Formula, Case, Method, Remark, Result
Al(CH₃)₃(a) → Al(CH₃)₂(a) + CH₃(a) on Mo(321) precovered with 3.6 × 10¹⁴ N(CH₃)₂/cm², 1.11 nm² cell, harmonic transition-state theory on optB88-vdW//rev-vdW-DF2, "the same calculation in rev-vdW-DF2 missed its lab check on clean surfaces' barriers; the layer rearranges into a higher form than its reference, and a lower one may exist; an adsorbed state may be short-lived; it may split as it lands; may be too fast, as any rise to the separated fragments isn't counted", base-10 logarithm of the forward reaction rate constant in s⁻¹ at 200 °C 12.5; base-10 logarithm of the forward reaction rate constant in s⁻¹ at 300 °C 12.6; base-10 logarithm of the forward reaction rate constant in s⁻¹ at 400 °C 12.7
the reaction O3* → O2* + O* on Ir(111) precovered with 1.2 (EtCp) per nm², 1.61 nm² cell, harmonic transition-state theory on r2SCAN+rVV10//rev-vdW-DF2, "the same calculation in rev-vdW-DF2 missed its lab check on clean surfaces' barriers; an adsorbed state may be short-lived; it may split as it lands; no saddle, as the path falls straight to the products", base-10 logarithm of the forward reaction rate constant in s⁻¹ at 200 °C 11.8; base-10 logarithm of the forward reaction rate constant in s⁻¹ at 300 °C 11.9; base-10 logarithm of the forward reaction rate constant in s⁻¹ at 400 °C 12.0
reaction Ru(Me-amd)2(CO)2* → Ru(CH3NC(CH3)NCH2)(Me-amd)(CO)2* + H* on Ru(0001) precovered with 15.7 Zn per nm², "1.59 nm² cell, Me-amd: N,N'-dimethylacetamidinate", harmonic transition-state theory on r2SCAN+rVV10//rev-vdW-DF2, "the same calculation in rev-vdW-DF2 missed its lab check on clean surfaces' barriers; may be too fast, as any rise to the separated fragments isn't counted", base-10 logarithm of the forward reaction rate constant in s⁻¹ at 200 °C 0.4; base-10 logarithm of the forward reaction rate constant in s⁻¹ at 300 °C 2.5; base-10 logarithm of the forward reaction rate constant in s⁻¹ at 400 °C 3.9; log10 of the fraction of gas-phase collisions with the surface that lead to reaction at 300 °C -10.0
reaction TiCpCl3* → TiCl3* + (Cp)* on Si/Ti-terminated C54-TiSi2(131) (axes a < b < c), -, harmonic transition-state theory on optB88-vdW//rev-vdW-DF2, the same calculation in rev-vdW-DF2 missed its lab check on barriers; it probably has a faster way to split; DFT didn't follow the whole path, "base-10 logarithm of the forward reaction rate constant in s⁻¹ at 200 °C 1.8; base-10 logarithm of the forward reaction rate constant in s⁻¹ at 300 °C 3.7; base-10 logarithm of the forward reaction rate constant in s⁻¹ at 400 °C 5.1; log₁₀(k_−1/s⁻¹), reverse step, per site with θ = 1 for each reacting adsorbate, T = 300 °C -10.3; log10 of the fraction of gas-phase collisions with the surface that lead to reaction at 300 °C 0.0"
dissociation of adsorbed CH₂N into adsorbed CH₂ and N on Mo/Si-terminated tetragonal MoSi₂(110), -, harmonic transition-state theory on rev-vdW-DF2, this method missed its lab check on barriers, "base-10 logarithm of the forward reaction rate constant in s⁻¹ at 200 °C -0.5; base-10 logarithm of the forward reaction rate constant in s⁻¹ at 300 °C 2.0; base-10 logarithm of the forward reaction rate constant in s⁻¹ at 400 °C 3.7; log₁₀(k_−1/s⁻¹), reverse step, per site with θ = 1 for each reacting adsorbate, T = 300 °C -2.4"
"AlH(CH₃)₂* → Al(CH₃)₂* + H* step on Al/Sc-terminated Al₃Sc(111) carrying 2.5 preadsorbed N,N'-dimethylacetamidinate (Me-amd) ligands per nm²", "2.03 nm² cell, Me-amd: N,N'-dimethylacetamidinate", harmonic transition-state theory on RPBE//rev-vdW-DF2, "the reactant is unbound in this method, so this means little", base-10 logarithm of the forward reaction rate constant in s⁻¹ at 200 °C 12.5; base-10 logarithm of the forward reaction rate constant in s⁻¹ at 300 °C 12.6; base-10 logarithm of the forward reaction rate constant in s⁻¹ at 400 °C 12.7
cleavage of RuCl₂(CO)₃* into RuCl(CO)₃* + Cl* on a RuAl(100) slab terminated by Al and pre-covered by 3.7 C₂H₅ per nm², 1.07 nm² cell, harmonic transition-state theory on rev-vdW-DF2, "this method missed its lab check on clean surfaces' barriers; the layer rearranges into a higher form than its reference, and a lower one may exist; may be too fast, as any rise to the separated fragments isn't counted", "base-10 logarithm of the forward reaction rate constant in s⁻¹ at 200 °C 6.8; base-10 logarithm of the forward reaction rate constant in s⁻¹ at 300 °C 7.8; base-10 logarithm of the forward reaction rate constant in s⁻¹ at 400 °C 8.6; log₁₀ of the reaction probability per gas-surface collision at 300 °C, without blocking by the layer 0.0"
splitting of surface-bound CH₃OH into surface-bound CH₃O and H on the rhodium (211) surface already carrying 1.7 cyclopentadienyl ligands per square nanometer, 1.78 nm² cell, harmonic transition-state theory on RPBE//rev-vdW-DF2, the search may have missed a lower arrangement of the layer, "base-10 logarithm of the forward reaction rate constant in s⁻¹ at 200 °C 7.9; base-10 logarithm of the forward reaction rate constant in s⁻¹ at 300 °C 8.8; base-10 logarithm of the forward reaction rate constant in s⁻¹ at 400 °C 9.4; log₁₀(k_−1/s⁻¹), reverse step, per site with θ = 1 for each reacting adsorbate, T = 300 °C 3.2"
"step AlH(CH₃)₂I* + Cu* -> Al(CH₃)₂I* + CuH* over Al/Cu-terminated η2-CuAl(001), axes b < c < a", -, harmonic transition-state theory on r2SCAN+rVV10//rev-vdW-DF2, "the same calculation in rev-vdW-DF2 missed its lab check on barriers; the saddle is only one stage's, and another may be higher; the barrier may be too low, as DFT didn't follow the whole path; DFT didn't follow the whole path", "log10 of the forward rate constant in s⁻¹ at 200 °C, per site at unit coverages 12.8; log10 of the forward rate constant in s⁻¹ at 300 °C, per site at unit coverages 12.7; log10 of the forward rate constant in s⁻¹ at 400 °C, per site at unit coverages 12.6; log₁₀(k_−1/s⁻¹), reverse step, per site with θ = 1 for each reacting adsorbate, T = 300 °C 6.7"
surface reaction SiH₂Cl₂_ad → SiH₂Cl_ad + Cl_ad on Si-terminated Mo₃Si(110) in the presence of 17.7 coadsorbed Mo per nm², 1.35 nm² cell, harmonic transition-state theory on r2SCAN+rVV10//rev-vdW-DF2, "the same calculation in rev-vdW-DF2 missed its lab check on clean surfaces' barriers; an adsorbed state may be short-lived; it may split as it lands; may be too fast, as any rise to the separated fragments isn't counted; a reactant or product has no intact minimum; further bonds break past the saddle", base-10 logarithm of the forward reaction rate constant in s⁻¹ at 200 °C 12.2; base-10 logarithm of the forward reaction rate constant in s⁻¹ at 300 °C 12.3; base-10 logarithm of the forward reaction rate constant in s⁻¹ at 400 °C 12.4
surface step TiBr₄* + SiI₃* → TiBr₃* + SiBrI₃* at the Si-terminated (210) surface of TiSi (axes b < c < a), -, harmonic transition-state theory on RPBE//rev-vdW-DF2, "an adsorbate has partly split; close to its periodic image, so may depend on the cell's size", "log10 of the forward rate constant in s⁻¹ at 200 °C, per site at unit coverages 3.1; log10 of the forward rate constant in s⁻¹ at 300 °C, per site at unit coverages 4.7; log10 of the forward rate constant in s⁻¹ at 400 °C, per site at unit coverages 5.8; log₁₀(k_−1/s⁻¹), reverse step, per site with θ = 1 for each reacting adsorbate, T = 300 °C 4.2"
reaction AlH3(N(CH3)3)* → AlH2(N(CH3)3)* + H* on Al-terminated Al3Ta(110) precovered with 8.6 CH3O per nm², 1.4 nm² cell, harmonic transition-state theory on rev-vdW-DF2, "this method missed its lab check on clean surfaces' barriers; an adsorbed state may be short-lived; it may split as it lands; the layer has a lower arrangement that the search missed; the surface itself rearranges; the layer rearranges into a higher form than its reference, and a lower one may exist; only an estimate, as no saddle converged; may be too fast, as any rise to the separated fragments isn't counted", base-10 logarithm of the forward reaction rate constant in s⁻¹ at 200 °C 4.2; base-10 logarithm of the forward reaction rate constant in s⁻¹ at 300 °C 5.2; base-10 logarithm of the forward reaction rate constant in s⁻¹ at 400 °C 5.9
reaction AlH(Cp)* → AlH* + (Cp)* on Al/Rh-terminated RhAl(110), -, harmonic transition-state theory on RPBE//rev-vdW-DF2, "an adsorbate's ring lies on the surface, and has nearly left its metal", base-10 logarithm of the forward reaction rate constant in s⁻¹ at 200 °C 11.4; base-10 logarithm of the forward reaction rate constant in s⁻¹ at 300 °C 11.8; base-10 logarithm of the forward reaction rate constant in s⁻¹ at 400 °C 12.0
reaction Al(Me-amd)I* → Al(Me-amd)* + I* on Al-terminated Ni2Al3(10-11), "Me-amd: N,N'-dimethylacetamidinate", harmonic transition-state theory on optB88-vdW//rev-vdW-DF2, the same calculation in rev-vdW-DF2 missed its lab check on barriers, "base-10 logarithm of the forward reaction rate constant in s⁻¹ at 200 °C 7.8; base-10 logarithm of the forward reaction rate constant in s⁻¹ at 300 °C 8.7; base-10 logarithm of the forward reaction rate constant in s⁻¹ at 400 °C 9.3; log₁₀(k_−1/s⁻¹), reverse step, per site with θ = 1 for each reacting adsorbate, T = 300 °C 9.1"
the reaction Co(tmeda)Cl2* → Co(CH3N(CH3)CH2CHN(CH3)CH3)Cl2* + H* on Si-terminated CoSi2(111) precovered with 6.1 I per nm², "1.49 nm² cell, tmeda: tetramethylethylenediamine", harmonic transition-state theory on RPBE//rev-vdW-DF2, "an adsorbed state may be short-lived; the barrier may be too high, as the path starts above the reactants' lowest state; the layer rearranges into a higher form than its reference, and a lower one may exist; the search may have missed a lower arrangement of the layer; may be too fast, as any rise to the separated fragments isn't counted; the reactant is unbound in this method, so this means little", base-10 logarithm of the forward reaction rate constant in s⁻¹ at 200 °C -23.4; base-10 logarithm of the forward reaction rate constant in s⁻¹ at 300 °C -17.0; base-10 logarithm of the forward reaction rate constant in s⁻¹ at 400 °C -12.5
bond scission in SiHCH₃* yielding SiCH₃* + H* on Si-terminated HfSi(210) (axes chosen so that b < c < a), -, harmonic transition-state theory on RPBE//rev-vdW-DF2, -, "base-10 logarithm of the forward reaction rate constant in s⁻¹ at 200 °C 7.3; base-10 logarithm of the forward reaction rate constant in s⁻¹ at 300 °C 8.5; base-10 logarithm of the forward reaction rate constant in s⁻¹ at 400 °C 9.4; log₁₀(k_−1/s⁻¹), reverse step, per site with θ = 1 for each reacting adsorbate, T = 300 °C 13.1"
the reaction MoN(PF3)3* → Mo(PF3)3* + N* on Mo/N-terminated β-Mo2N(001), -, harmonic transition-state theory on RPBE//rev-vdW-DF2, the program warned about an electronic state, base-10 logarithm of the forward reaction rate constant in s⁻¹ at 200 °C 13.0; base-10 logarithm of the forward reaction rate constant in s⁻¹ at 300 °C 13.1; base-10 logarithm of the forward reaction rate constant in s⁻¹ at 400 °C 13.1
reaction Co(acac)3* + H* → Co(acac)2* + Hacac* on Co/Si-terminated CoSi(100) precovered with 10.2 H per nm², "1.56 nm² cell, Hacac: acetylacetone (enol), acac: acetylacetonate", harmonic transition-state theory on rev-vdW-DF2, "this method missed its lab check on clean surfaces' barriers; the barrier may be too low, as DFT didn't follow the whole path; DFT didn't follow the whole path; may be too fast, as any rise to the separated fragments isn't counted", "log10 of the forward rate constant in s⁻¹ at 200 °C, per site at unit coverages 2.1; log10 of the forward rate constant in s⁻¹ at 300 °C, per site at unit coverages 3.5; log10 of the forward rate constant in s⁻¹ at 400 °C, per site at unit coverages 4.6"
CH₂CH(CH)O(ads) → CH₂CHO(ads) + CH(ads) on Pt(111), -, harmonic transition-state theory on RPBE//rev-vdW-DF2, -, "base-10 logarithm of the forward reaction rate constant in s⁻¹ at 200 °C 8.0; base-10 logarithm of the forward reaction rate constant in s⁻¹ at 300 °C 9.0; base-10 logarithm of the forward reaction rate constant in s⁻¹ at 400 °C 9.7; log₁₀(k_−1/s⁻¹), reverse step, per site with θ = 1 for each reacting adsorbate, T = 300 °C -4.9"
surface step COH* → OH* + C* over Al/Cu-terminated θ-CuAl₂(101), -, harmonic transition-state theory on r2SCAN+rVV10//rev-vdW-DF2, the same calculation in rev-vdW-DF2 missed its lab check on barriers, base-10 logarithm of the forward reaction rate constant in s⁻¹ at 200 °C 11.9; base-10 logarithm of the forward reaction rate constant in s⁻¹ at 300 °C 12.1; base-10 logarithm of the forward reaction rate constant in s⁻¹ at 400 °C 12.3
dissociation of surface-bound SiCl₃OCH(CH₂N(CH₃)₂)(CH₃) into surface-bound SiCl₂OCH(CH₂N(CH₃)₂)(CH₃) and Cl on Ni/Si-terminated NiSi(010) (axes b < a < c), -, harmonic transition-state theory on RPBE//rev-vdW-DF2, "the surface itself rearranges; it probably has a faster way to split; may include a sideways shift of the top layer, which this method favours; DFT didn't follow the whole path", "base-10 logarithm of the forward reaction rate constant in s⁻¹ at 200 °C 1.3; base-10 logarithm of the forward reaction rate constant in s⁻¹ at 300 °C 3.3; base-10 logarithm of the forward reaction rate constant in s⁻¹ at 400 °C 4.6; log₁₀(k_−1/s⁻¹), reverse step, per site with θ = 1 for each reacting adsorbate, T = 300 °C -3.4"
the reaction Al(CH3CH(CH2)CH3)I* → AlI* + CH3CH(CH2)CH3* on Al-terminated D023-ZrAl3(110), -, harmonic transition-state theory on r2SCAN+rVV10//rev-vdW-DF2, the same calculation in rev-vdW-DF2 missed its lab check on barriers, "base-10 logarithm of the forward reaction rate constant in s⁻¹ at 200 °C 7.2; base-10 logarithm of the forward reaction rate constant in s⁻¹ at 300 °C 8.1; base-10 logarithm of the forward reaction rate constant in s⁻¹ at 400 °C 8.7; log₁₀(k_−1/s⁻¹), reverse step, per site with θ = 1 for each reacting adsorbate, T = 300 °C 11.7"
cleavage of adsorbed CH₂CO to adsorbed CH₂ plus adsorbed CO on Si-terminated MnP-type RhSi(011) (b < a < c) precovered to 15.2 Si per nm², 1.58 nm² cell, harmonic transition-state theory on RPBE//rev-vdW-DF2, -, base-10 logarithm of the forward reaction rate constant in s⁻¹ at 200 °C -4.2; base-10 logarithm of the forward reaction rate constant in s⁻¹ at 300 °C -1.1; base-10 logarithm of the forward reaction rate constant in s⁻¹ at 400 °C 1.1; log10 of the fraction of gas-phase collisions with the surface that lead to reaction at 300 °C -8.1
cyclo[CH(SiCl₃)CHCHCHCH](ads) → C5H5(ads) + SiCl₃(ads) over Si-terminated Mo₅Si₃ (110), -, harmonic transition-state theory on RPBE//rev-vdW-DF2, -, "base-10 logarithm of the forward reaction rate constant in s⁻¹ at 200 °C -9.9; base-10 logarithm of the forward reaction rate constant in s⁻¹ at 300 °C -5.7; base-10 logarithm of the forward reaction rate constant in s⁻¹ at 400 °C -2.8; log₁₀(k_−1/s⁻¹), reverse step, per site with θ = 1 for each reacting adsorbate, T = 300 °C -4.3; log10 of the fraction of gas-phase collisions with the surface that lead to reaction at 300 °C -23.1"